Calculated properties

With HSE, we obtain for Ce4AsP3 (Pmmm) a calculated band gap of 0.00 eV.
Calculations on TlPdRb (P2₁/m, No. 11) with HSE yield a calculated band gap of 0.00 eV.
Calculations on HfEr₂Na₂S₆ (C2/m, No. 12) with HSE (remark: 4f levels left out) yield a calculated band gap of 2.89 eV.
With HSE, we obtain for PaRbCs₂O₄ (P2/m, No. 10) a calculated band gap of 3.51 eV.
With HSE, we obtain for Nb₂Mg₃O₈ (Cmce, No. 64) a calculated band gap of 6.11 eV.
With r2SCAN+U, we obtain for CaFeCmO₄ (Cmc2₁, No. 36) a calculated band gap of 2.41 eV.
With r²SCAN, we obtain for Sn₂Lu (Cmcm, No. 63) a calculated band gap of 0.00 eV.
With r2SCAN+U, we obtain for CoMg₁₄SrO₁₆ (Pmmm, No. 47) a calculated band gap of 3.33 eV.